Ni3GeSi2 (Pmm2) (+2.25% shear strain between [001] and [100]) was studied in r2SCAN meta-GGA, where its electronic DOS in a window of about ±0.4 eV centered on the Fermi energy equals 0.283 states/eV per atom, its strain energy per atom equals 2.192 meV atom⁻¹ and its shear component of the stress tensor equals 2.592 GPa.

cubic ordered InSnSb0.25As0.75 (P-43m, no. 215) was studied in HSE06 hybrid DFT (remark: doubtful), where its electronic DOS in a window of about ±0.4 eV centered on the Fermi energy equals 0.340 states/eV per atom.

Within DFT (PBEsol), orthorhombic Ga7P3AsSb3 (Imm2, no. 44) (same cell size and shape as In7P3AsSb3) (remark: doubtful: the cells may differ in a second way, such as a distortion that only some of them made, so their differences needn't come from the stated change) is found to have an electronic DOS in a window of about ±0.4 eV centered on the Fermi energy of 0.527 states/eV per atom.

Within optB86b-vdW, trigonal ordered SnReSe2.5Te1.5 (P3m1, no. 156) (at 6 gigapascals) (remark: doubtful: the average over energy may be far from the value at the Fermi level itself, and can even change the other way) is found to have an electronic DOS in a window of about ±0.4 eV centered on the Fermi energy of 0.598 states/eV per atom.

monoclinic ordered MgNi5As1.5P0.5 (C2, no. 5) ((010) in-plane biaxial strain of +3%, no out-of-plane cell relaxation) was studied in DFT (PBEsol), where its electronic DOS in a window of about ±0.4 eV centered on the Fermi energy equals 0.656 states/eV per atom, its strain energy per atom equals 23.52 meV atom⁻¹ and its average in-plane stress (tensile positive) equals 9.149 GPa.

trigonal ZrSi5Ge6 (P3m1, no. 156) was studied in MS2, where its electronic DOS in a window of about ±0.4 eV centered on the Fermi energy equals 0.211 states/eV per atom.

Within DFT-LDA, trigonal PbV6Ta4Si (P-3m1, no. 164) (same cell size and shape as Ta4V6GeSi) is found to have an electronic DOS in a window of about ±0.4 eV centered on the Fermi energy of 1.017 states/eV per atom.

rhombohedral Zn17Y2 (R-3m, no. 166) (biaxial ε∥ = -1.2%, (0001) plane) was studied in BEEF-vdW, where its electronic DOS in a window of about ±0.4 eV centered on the Fermi energy equals 0.258 states/eV per atom, its strain energy per atom equals 3.016 meV atom⁻¹ and its average in-plane stress (tensile positive) equals -2.213 GPa.